Task: estimate the DFT-HSE06 result for SnHg₃ZnTe₅ in No. 160.
Answer: formation enthalpy -0.3 eV/atom

Task: estimate the DFT-PBEsol result for Cr₃Fe₃Ir₂N₂ in No. 69 (remark: doubtful).
Answer: bulk modulus 262 GPa

Task: estimate the PET-OMat-S (machine-learned potential) result for MgMn2P2 in P-3m1.
Answer: elastic modulus C44 37.77 GPa, isotropic Poisson ratio (VRH) 0.398, polycrystalline P-wave velocity 5.494 km s⁻¹, polycrystalline transverse sound velocity 2.264 km s⁻¹ and elastic-constant Debye temperature TD 306.8 K

Q: What does WC give for PbHgSeTe in No. 8 (remark: doubtful: it includes the strain energy of another functional's geometry)?
A: The formation enthalpy is -0.2 eV/atom.

Q: What does DFT-PBEsol give for WMo₂Cr in No. 216 (-2.25% isotropic strain within the (001) plane)?
A: The total energy per atom referenced to zero strain is 27.16 meV/atom and the average in-plane stress (σxx + σyy)/2 (tensile > 0) is -13.57 GPa.

Task: estimate the EAM (force field) result for Au₅Al in No. 65.
Answer: V/N 17 Å³ per atom

Task: estimate the GW (G₀W₀@HSE06) result for chalcopyrite ZnSnAs2 in I-42d (-2.4% uniaxial strain along [001], other dimensions held).
Answer: theoretical band gap Eg 0.8 eV
When unstrained ZnSnAs2 (I-42d) is measured, the band gap is 0.73 eV.

Q: What does SevenNet-0 (machine-learned potential) give for K2LiGaF6 in Fm-3m?
A: The V/N is 13 Å³ per atom.

Q: What does LC-ωPBE give for Ba₂InO₃Cl in No. 129?
A: The theoretical min. direct gap is 9.501 eV.

Q: What does DFT-HSE06 give for CsRbGeCl₄ in No. 107?
A: The theoretical min. direct gap is 2.325 eV.

Q: What does DFT-HSE06 give for GdRhH₆ in No. 166?
A: The formation enthalpy is -0.5 eV/atom.

Task: estimate the DFT-PBEsol result for BaLaAg₂Sb₂ in No. 164.
Answer: bulk modulus 56 GPa

Q: What does DD-r2SCANH give for InB₄P₄Sb in No. 82 (constrained to the GaB₄P₄Sb lattice)?
A: The theoretical min. direct gap is 2.163 eV.

Task: estimate the DFT (LDA) result for MgSc2ZrO in P4/mmm.
Answer: N(E) within ~0.2 eV of EF 0.561 states/eV per atom, Hill shear modulus 70.22 GPa, Young's modulus (Voigt–Reuss–Hill average) 174.2 GPa, elastic modulus C11 188.9 GPa, elastic modulus C12 68.07 GPa and elastic modulus C13 67.13 GPa

Task: estimate the DFT-PBEsol result for Cd₃BiClI₂ in No. 6.
Answer: V/N 39 Å³ per atom

Q: What does HISS give for ZrCoZn in No. 63?
A: The bulk modulus is 158 GPa.

Q: What does rev-vdW-DF2 give for NiAlGe in F-43m (+2.4% uniaxial strain along [110], other dimensions held) (remark: without LO-TO splitting)?
A: The ω_max(Γ) is 259 1/cm.

Q: What does PBEsol+DMFT give for ZrRuCu₂ in No. 123?
A: The largest screened d-shell local moment in the paramagnetic phase is 0.000 μ_B, the maximum short-time (τ = 0) d-shell moment is 1.436 μ_B and the quasiparticle mass enhancement is 1.022.

Task: estimate the DFT-r2SCAN result for BaLaSn₂O₆ in No. 225 (constrained to the BaLaAl₂O₆ lattice).
Answer: theoretical band gap Eg 0.0 eV

Task: estimate the rMS-RPBEl result for Ir2Si in P-62m.
Answer: N(E) within ~0.2 eV of EF 0.875 states/eV per atom

Task: estimate the DFT-HSE06 result for BaPdAlGa in R3m.
Answer: V/N 26 Å³ per atom

Q: What does r2SCAN+D3(BJ) give for Ti₃SSe₃Te₂ in No. 156?
A: The lowest optical phonon frequency at Γ (imaginary shown as negative) is 19.73 1/cm.

Q: What does HSEsol+SOC give for PtSn2 in I4/mcm?
A: The N(E) within ~0.2 eV of EF is 0.364 states/eV per atom.

Task: estimate the PBEsol+SOC result for EuCo₂Ge₂ in No. 139.
Answer: net spin moment 1.4 μB/atom

Task: estimate the DFT-r2SCAN result for Mg₂SiS₄ in No. 121.
Answer: V/N 23 Å³ per atom

Task: estimate the r2SCANh result for magnesium orthosilicate (Mg₂SiO₄) in No. 164 (under uniaxial strain of +3.6% in the [112̄0] direction).
Answer: theoretical band gap Eg 6.4 eV
As measured, unstrained Mg2SiO4 (forsterite, Pnma) has a band gap of 8.7 eV (300 K, normal-incidence specular reflectance).

Task: estimate the DFT (LDA) result for HfSeTe in P3m1 (at 1.5 GPa).
Answer: V/N 24 Å³ per atom

Q: What does PET-OMat-S (machine-learned potential) give for Ge₃C in No. 164?
A: The formation enthalpy is 0.5 eV/atom.

Task: estimate the DFT-r2SCAN result for GaAlInB2N5 in Cm (-0.8% biaxial strain in the (001) plane).
Answer: a 15.36 Å, b 2.924 Å, cell length c 4.323 Å, D_calc 5.393 g/cc, avg. NN distance rNN 1.707 Å and min. Al–1NN distance 1.860 Å

Task: estimate the vdW-DF-cx result for ZrNiAl-type LaPdSn.
Answer: N(E) within ~0.2 eV of EF 0.303 states/eV per atom

Task: estimate the HSE06+D3(BJ) result for ordered ZnCl₁.₅Br₀.₅ in No. 25.
Answer: theoretical band gap Eg 4.4 eV

Q: What does DFT-r2SCAN give for Y₂Lu₂O in No. 123?
A: The formation enthalpy is -1.2 eV/atom.